First-principles data

With r²SCAN, we obtain for a (001) film of Sc4TiSb5 (about 14 Å thick ({100} on the underlying cubic axes)) a density of states within about 0.2 eV of the Fermi level of 0.313 states/eV per atom.

Calculations on the (100) surface of GdScSi [I4/mmm] (4.2 Å film) with HSE yield a density of states within about 0.2 eV of the Fermi level of 0.440 states/eV per atom, a spin polarisation near the Fermi level of 95.77 % and a largest spin moment on one atom of 7.307 μB.

With r²SCAN, we obtain for Ni2Pt3Co2Fe (110) [No. 99] (d_slab = 9.4 Å) a density of states within about 0.2 eV of the Fermi level of 0.773 states/eV per atom, a spin polarisation near the Fermi level of -61.48 % and a largest spin moment on one atom of 3.276 μB.

Calculations on GaPt2Mg4Ge (11-20) [No. 187] (d_slab = 6.5 Å) with GGA-PBEsol yield a density of states within about 0.2 eV of the Fermi level of 0.422 states/eV per atom.

With HSE, we obtain for a (110)-oriented film of InNiY2 (ca. 7 Å thick, in the ordered crystal's own setting) a density of states within about 0.2 eV of the Fermi level of 0.674 states/eV per atom.

Calculations on ZrTiCrN3 (110) [No. 107] (d_slab = 8.7 Å) with DFT-LDA yield a density of states within about 0.2 eV of the Fermi level of 0.283 states/eV per atom, a spin polarisation near the Fermi level of -20.05 % and a largest spin moment on one atom of 3.172 μB.

With GGA-PBEsol, we obtain for a (110)-oriented film of FeMn2Ge (approximately 8 Å thick, with V on the outermost Mn sites) a density of states within about 0.2 eV of the Fermi level of 0.763 states/eV per atom, a spin polarisation near the Fermi level of 23.83 % and a largest spin moment on one atom of 2.192 μB.

With r²SCAN, we obtain for Al4NiRh2Ru (110) [No. 99] (d_slab = 6.3 Å) a density of states within about 0.2 eV of the Fermi level of 0.409 states/eV per atom.

Calculations on AgRuScY (110) [No. 99] (d_slab = 4.7 Å) with r²SCAN yield a density of states within about 0.2 eV of the Fermi level of 0.671 states/eV per atom.

With HSEsol, we obtain for Ag4Pd5 (100) [No. 139] (d_slab = 16.8 Å) a density of states within about 0.2 eV of the Fermi level of 0.375 states/eV per atom.

Calculations on Co4IrRu2 (11-20) [No. 160] (d_slab = 3.9 Å) with vdW-DF-C09 yield a density of states within about 0.2 eV of the Fermi level of 1.765 states/eV per atom, a spin polarisation near the Fermi level of -29.42 % and a largest spin moment on one atom of 1.754 μB.

With HSE, we obtain for the (11-20) surface of V4Cr2Mn3 [P-3m1] (8.0 Å film) a density of states within about 0.2 eV of the Fermi level of 0.549 states/eV per atom.